Al2Cs2SeS3 [No. 6] by HSE06 (remark: doubtful: it includes the strain energy of another functional's geometry) -> energy relative to the composition-weighted average of CsAlS2 and CsAlSe2 in their Ama2 forms -2.837 meV per atom